First-principles data

- 1T-HfS2 in P-3m1, sheet, 5 layers: PBE+D3(BJ) CBM depth below vacuum 5.2 eV